Computed values

[LDA on r2SCAN+rVV10 geometries] free-standing wurtzite (P6_3mc) ZnO(0001) slab with 6 cation layers, 2×2 cell, with 2 × (Cl⁻ added on the positive face and H⁺ added on the negative face) per 36 Å² cell (remark: not checked against measurements; rough, as the bare film leaves this phase): E_ads per charge pair put on the faces of the bare film by taking up HCl (negative if favourable) = -2.997 eV
[r2SCAN+rVV10] Pmn21-HfO2 (polar orthorhombic) as a freestanding (011) slab 5 cation layers thick, indexed on a 3.4 × 5.1 × 3.8 Å cell, with 1 × (OH⁻ added on the positive face and H⁺ added on the negative face) per 43 Å² cell, faces named by its polarization as cut (remark: not checked against measurements; the film left that phase as it relaxed, and what it became depends on the search; rough, as the bare film leaves this phase): E_ads per charge pair put on the faces of the bare film by taking up H2O (negative if favourable) = -0.508 eV
[r2SCAN on r2SCAN+rVV10 geometries] unsupported (112) nanosheet comprising 8 cationic layers of t-Hf0.5Zr0.5O2 (P42/nmc), indexed on a 3.6 × 3.6 × 5.2 Å cell, Hf and Zr in alternate planes, with 1 H2O taken up on each face per 37 Å² cell (remark: the same calculation in r2SCAN+rVV10 missed its lab check; it may have no barrier to the lower form; rough, as the bare film leaves this phase; only metastable): total-energy change on adsorption per H2O added to the pristine slab (negative if stabilizing) = -1.932 eV
[r2SCAN on r2SCAN+rVV10 geometries] free-standing ZrO2 slab (parent phase: polar orthorhombic Pca21, orientation: (011), cation layers: 8), polar axis c, with 5 H2O taken up on each face per 38 Å² cell (remark: the same calculation in r2SCAN+rVV10 missed its lab check; includes the effect of the field from its faces' net charge; rough, as the bare film leaves this phase): total-energy change on adsorption per H2O added to the pristine slab (negative if stabilizing) = -0.904 eV
[one-shot HSE06 on r2SCAN+rVV10 orbitals and geometries] free-standing wurtzite (P6_3mc) AlN(0001) slab with 3 cation layers, 2×2 cell, with 3 × (OH⁻ added on the positive face and H⁺ added on the negative face) per 33 Å² cell (remark: not checked against measurements; rough, as the bare film leaves this phase): E_ads per charge pair put on the faces of the bare film by taking up H2O (negative if favourable) = -2.555 eV
[r2SCAN+rVV10] a free-standing (0001) film of 4 cation layers cut from hexagonal (P-3m1) La2O3, indexed on a 3.9 × 3.9 × 6.1 Å cell, 2×2 cell, with 7 H2O taken up on each face per 53 Å² cell (remark: this method missed its lab check; the film left that phase as it relaxed, and what it became depends on the search; the phase may yet survive in DFT): total-energy change on adsorption per H2O added to the pristine slab (negative if stabilizing) = -1.199 eV